* CsLiSeO<sub>4</sub> in F-43m: r2SCAN ε<sub>s</sub> 6.2
* Zr<sub>2</sub>MoIn in P4/mmm: HSE06 DOS within ~0.2 eV of E<sub>F</sub> 0.435 states/eV per atom, avg. Fermi velocity v<sub>F</sub> 4.651 10⁵ m/s, Hill shear modulus 45.45 GPa, E<sub>Hill</sub> 121.6 GPa, C<sub>11</sub> 217.5 GPa, C<sub>12</sub> 90.22 GPa
* MoP2 in Cmc21, +2.25% shear strain between [001] and [010]: r2SCAN+D3(BJ)-ATM DOS within ~0.2 eV of E<sub>F</sub> 0.159 states/eV per atom, E<sub>strained</sub> − E<sub>unstrained</sub> 3.705 meV atom⁻¹, shearing stress (τ) 3.614 GPa
* SrCa<sub>3</sub>Pb<sub>2</sub>Sn<sub>2</sub>O<sub>12</sub> in P1: HSE06 highest Γ-point phonon frequency of the simulation cell 687.0 cm-1, mixing energy relative to Sr<sub>2</sub>PbSnO<sub>6</sub> and Ca<sub>2</sub>PbSnO<sub>6</sub> in the P21/c structure 6.080 meV atom⁻¹